Simulation summary

At the DFT-HSE06 level, LiCuAl2Se4 (I-4) shows a computed band gap of 3.0 eV.